Computed values

Task: estimate the r2SCAN+D3(BJ) result for a S_Cl center (site 3 of 6) in triclinic iron(III) chloride (FeCl3) (space group P1, triclinic) (1 of 24 replaced).
Answer: M_tot per cell 1 μ_B and maximum site-projected spin moment 3.796 μ_B

Task: estimate the WC result for a neutral V_Sr center in rhombohedral SrPdF6 (strontium palladium fluoride) (space group R-3, rhombohedral) (32 atoms per supercell).
Answer: M_tot per cell 2 μ_B and maximum site-projected spin moment 0.248 μ_B